Calculations on Ni6BSn2 (Fm-3m) with DFT (PBEsol) yield a density of states N(E) averaged over approximately EF ± 0.2 eV of 0.661 states/eV per atom, a G_VRH of 50.88 GPa, a modulus of elasticity (Hill average) of 140.1 GPa, an elastic stiffness c11 of 259.4 GPa, an elastic stiffness c12 of 153.8 GPa and an elastic stiffness c44 of 49.63 GPa.
With DFT-LDA, we obtain for Cu2HgSiSeTe3 (Cm) a density of states N(E) averaged over approximately EF ± 0.2 eV of 0.041 states/eV per atom.
With DFT-LDA, we obtain for infinite-layer SrCuO2 (P4/mmm) (+1.6% (001) biaxial strain) a density of states N(E) averaged over approximately EF ± 0.2 eV of 0.180 states/eV per atom, a mean Fermi speed of 6.704 10⁵ m/s, a strain energy of 7.785 meV per atom and a mean in-plane stress σ∥ (positive = tensile) of 6.095 GPa.
With DFT (PBEsol), we obtain for Zr4PtAg (P4/mmm) a density of states N(E) averaged over approximately EF ± 0.2 eV of 0.540 states/eV per atom, a G_VRH of 52.08 GPa, a modulus of elasticity (Hill average) of 137.8 GPa, an elastic stiffness c11 of 203.6 GPa, an elastic stiffness c12 of 88.53 GPa and an elastic stiffness c13 of 110.2 GPa.
Calculations on TiAgIn (P63/mmc) with DFT-LDA yield a density of states N(E) averaged over approximately EF ± 0.2 eV of 0.921 states/eV per atom.
With DFT (r2SCAN), we obtain for CdZnGe2Bi4 (I-4) (-1.5% biaxial strain in the (001) plane) a density of states N(E) averaged over approximately EF ± 0.2 eV of 0.083 states/eV per atom, a strain energy of 2.403 meV per atom and a mean in-plane stress σ∥ (positive = tensile) of -0.786 GPa.
With DFT (PBEsol), we obtain for MoReS3Te (P3m1) a density of states N(E) averaged over approximately EF ± 0.2 eV of 0.409 states/eV per atom.
With SCAN, we obtain for V4GaSi (P4/mmm) a density of states N(E) averaged over approximately EF ± 0.2 eV of 0.694 states/eV per atom.
With WC, we obtain for Mg4RhZn (P4/mmm) a density of states N(E) averaged over approximately EF ± 0.2 eV of 0.328 states/eV per atom.
With r²SCAN+SOC, we obtain for Ga4N3As (P3m1) (uniaxially strained by +1.5% along [1-100]) a density of states N(E) averaged over approximately EF ± 0.2 eV of 0.076 states/eV per atom, a strain energy of 1.599 meV per atom and a uniaxial stress σ (positive in tension) of 2.730 GPa.
Calculations on ZrTaSeTe3 (P3m1) (-0.5% (0001) biaxial strain) with rVV10 yield a density of states N(E) averaged over approximately EF ± 0.2 eV of 0.543 states/eV per atom, a strain energy of 0.478 meV per atom and a mean in-plane stress σ∥ (positive = tensile) of -0.488 GPa.
Calculations on AgCuZnPbTe4 (I-4) with EV93 yield a density of states N(E) averaged over approximately EF ± 0.2 eV of 0.305 states/eV per atom.